formula	system	method	remark	distance of closest approach at 1 eV [Å]	distance of closest approach at 3 eV [Å]	distance of closest approach at 10 eV [Å]	distance of closest approach at 30 eV [Å]	distance of closest approach at 100 eV [Å]
hafnium–rhenium neutral-atom pair in isolation	lowest-energy electronic solution found, head-on encounter, energy as ECM	scalar-relativistic r2SCAN	not checked against measurements; lacks spin-orbit coupling, which matters here	1.743	1.685	1.561	1.399	1.182
an isolated pair of neutral N and La atoms	lowest electronic state found, head-on collision, by centre-of-mass energy	scalar-relativistic r2SCAN	not checked against measurements; r2SCAN's free La atom has a configuration that isn't the lowest in CCSD(T)	1.366	1.331	1.242	1.105	0.901